DFT results

Formula	Symmetry	System	Theory	Remark	Result
cubic VIrGe	F$\bar{4}$3m	-	optB86b-vdW	without LO-TO splitting	highest phonon wavenumber at q = 0 (without LO–TO splitting) 230 1/cm
orthorhombic Mg$_{2}$ZnCdPt$_{2}$O$_{8}$	Imm2	-1% uniaxial deformation along [010]	DFT-PBEsol	doubtful	static relative permittivity 10.3
tetragonal WIr$_{5}$Al$_{4}$	P4/mmm	-	DFT-PBEsol	-	ΔE$_{f}$ -0.78 eV atom⁻¹
orthorhombic Ba$_{3}$Ti$_{2}$O$_{7}$	Fmm2	at 7.5 gigapascals	DFT-PBEsol	-	lattice parameter a 5.540 angstrom; b 20.76 angstrom; lattice constant c 5.540 angstrom; density 6.459 g/cm³; ⟨d$_{NN}$⟩ 2.130 angstrom; minimum first-shell coordination distance d$_{min}$ of Ba 2.628 angstrom